Formula; Space group; System; Theory; Remark; Result
Al,Ce-codoped polar orthorhombic (Pca2_1) Hf0.5Zr0.5O2 with Al on 12.5% and Ce on 6.25% of the cation sites and compensating vacancies on 3.12% of the O sites; -; stress-free, one Hf13Zr13Al4Ce2O62 SQS, monodomain, 1 = long axis, 3 = polarization direction with fluorite as the nonpolar reference; HSE06; "not checked against measurements; the polar phase is strongly distorted"; piezoelectric constant d33,f of a clamped film (along c) -8.75 pm/V
W in place of one Ti atom in the top plane of the Si/Ti-terminated C54-TiSi2(131) surface; -; axes a < b < c; BEEF-vdW on rescaled rev-vdW-DF2 geometries; the same calculation in rev-vdW-DF2 missed its lab check on pure metals; "substitution energy (W taken from solid W, Ti returned to solid Ti) 1.22 eV; segregation energy (from the like site 4.6 Å deep, negative if this site is favored) 0.68 eV"
CH3C(CH)C(CH2)CH3 adsorbed on the Ru(0001) surface; -; -; rev-vdW-DF2; this method missed its lab check; formation energy (against CH4(g) and H2(g)) 3.46 eV
wurtzite gallium mononitride; #186; F–As complex (F_N–As_N), charge 0, atom: As with 4 Ga at 2.27 to 2.33 Å, part of the defect; PBEsol ΔSCF on r2SCAN geometries; such values missed their lab check; core-level As 3d binding-energy shift (relative to As on Ga's site at charge +2) -4.67 eV
InAl7N8; Cm; interstitial C, an ordered alloy; r2SCAN with HSE06 band edges; "a lower state may be missing; such peaks were too low in GaN"; emission peak if radiative (electron capture at charge +2) 1.17 eV
clean Cu(111) surface; -; "reaction HfCp2Cl2 → Hf(C5H5)2Cl* + Cl* (HfCp2Cl2 = dichlorobis(cyclopentadienyl)hafnium) at a full inhibitor layer of acetylacetone (enol) (bound by Hacac → C5H7O2* + ½ H2; 2.7 per nm²), less one molecule per cell,, 1.48 nm² slab cell, gas phase at 10 Pa"; transition-state theory on r2SCAN+rVV10; "not checked against measurements; a lower path may exist; the inhibitors move aside, over an unknown barrier; the product can fall back, so it assumes a further step that takes 1 s; with estimated vibrations"; "log10 of the net rate per site in s⁻¹, ignoring competing reactions (150 °C) -7.6; log10 of the net rate per site in s⁻¹, ignoring competing reactions (250 °C) -8.7; log10 of the net rate per site in s⁻¹, ignoring competing reactions (350 °C) -9.4"
Gd/Ta co-doped tetragonal Hf0.5Zr0.5O2 (P42/nmc) with 6.25% Gd and 6.25% Ta on the cation sites; -; cell and ions relaxed to zero stress, single Hf14Zr14Gd2Ta2O64 SQS cell; r2SCAN+rVV10; -; "mean Born effective charge of Gd 4.07 e; mean Born effective charge of Hf 5.32 e; mean Born effective charge of Zr 5.42 e; mean Born effective charge of Ta 6.12 e; mean Born effective charge of O -2.67 e"
InGaZnO4 (amorphous, quench rate = 3 K/ps); -; "Zn atom (bonded to 5 O and 1 H; to 5 O without the defect; 1.82 Å from the defect) at interstitial H (charge -1; as H on metal; nearest metals Zn at 1.6 Å, Zn at 1.8 Å, Ga at 3.0 Å, Zn at 3.4 Å and Zn at 3.4 Å)"; HSE06 on r2SCAN geometries; "such values missed their lab check; a learned potential made the glass; usually not the lowest form at this charge; includes a lasting rearrangement of the glass"; quadrupole coupling C_Q of ⁶⁷Zn 11.8 MHz